Simulation summary

DFT (r2SCAN) gives Nb8Ni2PdSb4 (I-42m) a Nb 4d projected DOS at the Fermi level (states/eV per Nb atom) of 0.91, a Ni 3d projected DOS at the Fermi level (states/eV per Ni atom) of 0.84, a Pd 4d projected DOS at the Fermi level (states/eV per Pd atom) of 0.23, a Sb 5s projected DOS at the Fermi level (states/eV per Sb atom) of 0.006 and a Sb 5p projected DOS at the Fermi level (states/eV per Sb atom) of 0.14.
DFT (r2SCAN) predicts that Sr5ZnIn2 (Pbam) has a Sr 4d projected DOS at the Fermi level (states/eV per Sr atom) of 0.18, a Zn 3d projected DOS at the Fermi level (states/eV per Zn atom) of 0.002, an In 5s projected DOS at the Fermi level (states/eV per In atom) of 0.010 and an In 5p projected DOS at the Fermi level (states/eV per In atom) of 0.31.
DFT (r2SCAN) gives Zr3NbAl2 (P-3m1) a Zr 4d projected DOS at the Fermi level (states/eV per Zr atom) of 0.88, a Nb 4d projected DOS at the Fermi level (states/eV per Nb atom) of 0.86 and an Al 3p projected DOS at the Fermi level (states/eV per Al atom) of 0.20.
DFT (r2SCAN) predicts that CrCo5 (Amm2) has a Cr 3d projected DOS at the Fermi level (states/eV per Cr atom) of 1.05 and a Co 3d projected DOS at the Fermi level (states/eV per Co atom) of 0.72.
DFT (r2SCAN) gives Nb2IrZn (Pmmm) a Nb 4d projected DOS at the Fermi level (states/eV per Nb atom) of 0.75, an Ir 5d projected DOS at the Fermi level (states/eV per Ir atom) of 0.35 and a Zn 3d projected DOS at the Fermi level (states/eV per Zn atom) of 0.020.
DFT (r2SCAN) gives Ru6ZnSi5 (Immm) a Ru 4d projected DOS at the Fermi level (states/eV per Ru atom) of 0.27, a Zn 3d projected DOS at the Fermi level (states/eV per Zn atom) of 0.020 and a Si 3p projected DOS at the Fermi level (states/eV per Si atom) of 0.089.
DFT (r2SCAN) predicts that Ta5W2 (R-3m) has a Ta 5d projected DOS at the Fermi level (states/eV per Ta atom) of 0.86 and a W 5d projected DOS at the Fermi level (states/eV per W atom) of 0.62.
DFT (r2SCAN) predicts that La5PdGa4 (P4/mmm) has a La 5d projected DOS at the Fermi level (states/eV per La atom) of 0.48, a La 4f projected DOS at the Fermi level (states/eV per La atom) of 0.074, a Pd 4d projected DOS at the Fermi level (states/eV per Pd atom) of 0.11, a Ga 4s projected DOS at the Fermi level (states/eV per Ga atom) of 0.035 and a Ga 4p projected DOS at the Fermi level (states/eV per Ga atom) of 0.28.
DFT (r2SCAN) predicts that Cu6Zn2Sn (C2/m) has a Cu 3d projected DOS at the Fermi level (states/eV per Cu atom) of 0.076, a Zn 3d projected DOS at the Fermi level (states/eV per Zn atom) of 0.008, a Sn 5s projected DOS at the Fermi level (states/eV per Sn atom) of 0.056 and a Sn 5p projected DOS at the Fermi level (states/eV per Sn atom) of 0.41.
r2SCAN+U+rVV10 predicts that FeAuBr5 (C2/c) has a Fe 3d projected DOS at the Fermi level (states/eV per Fe atom) of 0.045, an Au 5d projected DOS at the Fermi level (states/eV per Au atom) of 0.15 and a Br 4p projected DOS at the Fermi level (states/eV per Br atom) of 0.060.
DFT (r2SCAN) predicts that NbRu5Si4 (P4/mmm) has a Nb 4d projected DOS at the Fermi level (states/eV per Nb atom) of 1.06, a Ru 4d projected DOS at the Fermi level (states/eV per Ru atom) of 0.31 and a Si 3p projected DOS at the Fermi level (states/eV per Si atom) of 0.088.
DFT (r2SCAN) predicts that YFe5Ga7 (Imm2) has an Y 4d projected DOS at the Fermi level (states/eV per Y atom) of 0.47, a Fe 3d projected DOS at the Fermi level (states/eV per Fe atom) of 0.68, a Ga 4s projected DOS at the Fermi level (states/eV per Ga atom) of 0.031 and a Ga 4p projected DOS at the Fermi level (states/eV per Ga atom) of 0.16.
DFT (r2SCAN) predicts that HfZrTiAg (P4mm) has a Hf 5d projected DOS at the Fermi level (states/eV per Hf atom) of 0.74, a Zr 4d projected DOS at the Fermi level (states/eV per Zr atom) of 0.99, a Ti 3d projected DOS at the Fermi level (states/eV per Ti atom) of 0.55 and an Ag 4d projected DOS at the Fermi level (states/eV per Ag atom) of 0.035.
DFT (r2SCAN) gives ZrAl2Ge (I4/mmm) a Zr 4d projected DOS at the Fermi level (states/eV per Zr atom) of 0.77, an Al 3p projected DOS at the Fermi level (states/eV per Al atom) of 0.11, a Ge 4s projected DOS at the Fermi level (states/eV per Ge atom) of 0.015 and a Ge 4p projected DOS at the Fermi level (states/eV per Ge atom) of 0.42.
DFT (r2SCAN) gives Ba3Ta5O15 (P4/mbm) a Ba 5d projected DOS at the Fermi level (states/eV per Ba atom) of 0.015, a Ta 5d projected DOS at the Fermi level (states/eV per Ta atom) of 0.43 and an O 2p projected DOS at the Fermi level (states/eV per O atom) of 0.013.
DFT (r2SCAN) gives Au2CuAl (Fm-3m) an Au 5d projected DOS at the Fermi level (states/eV per Au atom) of 0.074, a Cu 3d projected DOS at the Fermi level (states/eV per Cu atom) of 0.093 and an Al 3p projected DOS at the Fermi level (states/eV per Al atom) of 0.35.
DFT (r2SCAN) predicts that Y2GaSn (Amm2) has an Y 4d projected DOS at the Fermi level (states/eV per Y atom) of 0.98, a Ga 4s projected DOS at the Fermi level (states/eV per Ga atom) of 0.010, a Ga 4p projected DOS at the Fermi level (states/eV per Ga atom) of 0.31, a Sn 5s projected DOS at the Fermi level (states/eV per Sn atom) of 0.007 and a Sn 5p projected DOS at the Fermi level (states/eV per Sn atom) of 0.18.
DFT (r2SCAN) predicts that CaZn4 (Cmcm) has a Ca 3d projected DOS at the Fermi level (states/eV per Ca atom) of 0.86 and a Zn 3d projected DOS at the Fermi level (states/eV per Zn atom) of 0.007.
DFT (r2SCAN) gives CaPdPtIn5 (Imm2) a Ca 3d projected DOS at the Fermi level (states/eV per Ca atom) of 0.21, a Pd 4d projected DOS at the Fermi level (states/eV per Pd atom) of 0.15, a Pt 5d projected DOS at the Fermi level (states/eV per Pt atom) of 0.19, an In 5s projected DOS at the Fermi level (states/eV per In atom) of 0.051 and an In 5p projected DOS at the Fermi level (states/eV per In atom) of 0.28.
DFT (r2SCAN) gives Li2Ac3Tl4 (C2/m) an Ac 6d projected DOS at the Fermi level (states/eV per Ac atom) of 0.76, an Ac 5f projected DOS at the Fermi level (states/eV per Ac atom) of 0.067, a Tl 6s projected DOS at the Fermi level (states/eV per Tl atom) of 0.018 and a Tl 6p projected DOS at the Fermi level (states/eV per Tl atom) of 0.30.
DFT (r2SCAN) predicts that Sc4SiTe3 (I4/mmm) has a Sc 3d projected DOS at the Fermi level (states/eV per Sc atom) of 0.82, a Si 3p projected DOS at the Fermi level (states/eV per Si atom) of 0.077, a Te 5s projected DOS at the Fermi level (states/eV per Te atom) of 0.004 and a Te 5p projected DOS at the Fermi level (states/eV per Te atom) of 0.046.
DFT (r2SCAN) predicts that Au3Sb2 (C2/c) has an Au 5d projected DOS at the Fermi level (states/eV per Au atom) of 0.11, a Sb 5s projected DOS at the Fermi level (states/eV per Sb atom) of 0.031 and a Sb 5p projected DOS at the Fermi level (states/eV per Sb atom) of 0.58.
DFT (r2SCAN) gives Eu2O2Br (C2/m) a Eu 5d projected DOS at the Fermi level (states/eV per Eu atom) of 0.093, a Eu 4f projected DOS at the Fermi level (states/eV per Eu atom) of 3.33, an O 2p projected DOS at the Fermi level (states/eV per O atom) of 0.13 and a Br 4p projected DOS at the Fermi level (states/eV per Br atom) of 0.031.
DFT (r2SCAN) gives VRhAl2 (P4/mmm) a V 3d projected DOS at the Fermi level (states/eV per V atom) of 1.76, a Rh 4d projected DOS at the Fermi level (states/eV per Rh atom) of 0.26 and an Al 3p projected DOS at the Fermi level (states/eV per Al atom) of 0.17.
DFT (r2SCAN) predicts that CeNi4B (P6/mmm) has a Ce 5d projected DOS at the Fermi level (states/eV per Ce atom) of 0.44, a Ce 4f projected DOS at the Fermi level (states/eV per Ce atom) of 1.61, a Ni 3d projected DOS at the Fermi level (states/eV per Ni atom) of 0.46 and a B 2p projected DOS at the Fermi level (states/eV per B atom) of 0.32.
DFT (r2SCAN) gives SrLaIn2 (P2_1/m) a Sr 4d projected DOS at the Fermi level (states/eV per Sr atom) of 0.30, a La 5d projected DOS at the Fermi level (states/eV per La atom) of 0.56, a La 4f projected DOS at the Fermi level (states/eV per La atom) of 0.062, an In 5s projected DOS at the Fermi level (states/eV per In atom) of 0.012 and an In 5p projected DOS at the Fermi level (states/eV per In atom) of 0.46.
DFT (r2SCAN) predicts that Ca2Pt3AuSn4 (P-4m2) has a Ca 3d projected DOS at the Fermi level (states/eV per Ca atom) of 0.35, a Pt 5d projected DOS at the Fermi level (states/eV per Pt atom) of 0.23, an Au 5d projected DOS at the Fermi level (states/eV per Au atom) of 0.11, a Sn 5s projected DOS at the Fermi level (states/eV per Sn atom) of 0.039 and a Sn 5p projected DOS at the Fermi level (states/eV per Sn atom) of 0.44.
DFT (r2SCAN) predicts that Mg3ZrRh4 (P4/mmm) has a Zr 4d projected DOS at the Fermi level (states/eV per Zr atom) of 0.36 and a Rh 4d projected DOS at the Fermi level (states/eV per Rh atom) of 0.39.
DFT (r2SCAN) gives Tm3Pt4 (R-3) a Tm 5d projected DOS at the Fermi level (states/eV per Tm atom) of 0.35 and a Pt 5d projected DOS at the Fermi level (states/eV per Pt atom) of 0.11.
DFT (r2SCAN) predicts that Ba8MgAu2 (C2/m) has a Ba 5d projected DOS at the Fermi level (states/eV per Ba atom) of 1.08 and an Au 5d projected DOS at the Fermi level (states/eV per Au atom) of 0.057.
DFT (r2SCAN) predicts that LaRhTe (P3m1) has a La 5d projected DOS at the Fermi level (states/eV per La atom) of 0.41, a La 4f projected DOS at the Fermi level (states/eV per La atom) of 0.037, a Rh 4d projected DOS at the Fermi level (states/eV per Rh atom) of 0.093, a Te 5s projected DOS at the Fermi level (states/eV per Te atom) of 0.007 and a Te 5p projected DOS at the Fermi level (states/eV per Te atom) of 0.062.
r2SCAN+rVV10 gives ScTi4Te8 (R-3m) a Sc 3d projected DOS at the Fermi level (states/eV per Sc atom) of 0.19, a Ti 3d projected DOS at the Fermi level (states/eV per Ti atom) of 1.10, a Te 5s projected DOS at the Fermi level (states/eV per Te atom) of 0.005 and a Te 5p projected DOS at the Fermi level (states/eV per Te atom) of 0.088.